Computed values

* B2 cobalt aluminide: r2SCAN meta-GGA density of electronic states g(E) within roughly 0.2 eV on either side of the Fermi level 0.360 states/eV per atom, mean carrier speed at the Fermi energy 3.274 10⁵ m/s
* tetragonal Ag₂CuIn in P4/mmm, tetragonal: DFT (PBE) density of electronic states g(E) within roughly 0.2 eV on either side of the Fermi level 0.287 states/eV per atom, mean carrier speed at the Fermi energy 11.57 10⁵ m/s
* BaRh2Ge2 in I4/mmm: DFT-LDA density of electronic states g(E) within roughly 0.2 eV on either side of the Fermi level 0.291 states/eV per atom
* cubic MnCd₂Al in Fm3̄m, cubic: DFT-LDA density of electronic states g(E) within roughly 0.2 eV on either side of the Fermi level 0.676 states/eV per atom, mean carrier speed at the Fermi energy 3.964 10⁵ m/s, DOS spin polarization near EF -56.61 %, largest local spin magnetic moment μ_spin 3.406 μ_B
* TiSiCSn in R3m: DFT (PBE) density of electronic states g(E) within roughly 0.2 eV on either side of the Fermi level 0.610 states/eV per atom, DOS spin polarization near EF 12.50 %, largest local spin magnetic moment μ_spin 0.641 μ_B
* tetragonal HfZrNbN₃ in I4mm, tetragonal, biaxially strained by +1% in the (110) plane: r2SCAN meta-GGA (remark: doubtful: the average over energy may be far from the value at the Fermi level itself, and can even change the other way) density of electronic states g(E) within roughly 0.2 eV on either side of the Fermi level 0.315 states/eV per atom
* orthorhombic Ta₂NbC₃ in Immm, orthorhombic: DFT-LDA density of electronic states g(E) within roughly 0.2 eV on either side of the Fermi level 0.320 states/eV per atom
* ZnO in P42/mmc: r2SCAN meta-GGA (remark: doubtful) density of electronic states g(E) within roughly 0.2 eV on either side of the Fermi level 0.018 states/eV per atom